DFT results

formula; case; theory; remark; result
α-cristobalite SiO2(101) with 4.9 single silanols per nm²; "etch step (*O)3Ti(OH) + HF(g) + H2O(g) → (*O)3TiF + H2O(g) + H2O(g) (HF replacing OH, with H2O as the proton's relay; Ti in place of the reacting Si atom), 1.63 nm² cell"; HSE06-D3(BJ)//r²SCAN+rVV10; -; "theoretical gap of the thin slab with its surface states (before the step) 6.40 eV; highest occupied level of the slab (before the step, relative to vacuum) -9.17 eV; lowest unoccupied level of the slab (before the step, relative to vacuum) -2.77 eV; theoretical gap of the thin slab with its surface states (after the step, with any gaseous product gone) 6.38 eV; highest occupied level of the slab (after the step, with any gaseous product gone, relative to vacuum) -9.16 eV; lowest unoccupied level of the slab (after the step, with any gaseous product gone, relative to vacuum) -2.78 eV"
clean Si(001)-2×1; reaction SbH3(g) → SbH2* + H* (dissociative adsorption) at facing atoms of two dimer rows (bare Si and bare Si), 2.36 nm² cell; HSE06-D3(BJ)//r²SCAN+rVV10; its k-points omit Γ, so the gap may be too wide; "theoretical gap of the thin slab with its surface states (before the step) 0.94 eV; highest occupied level of the slab (before the step, relative to vacuum) -5.50 eV; lowest unoccupied level of the slab (before the step, relative to vacuum) -4.56 eV"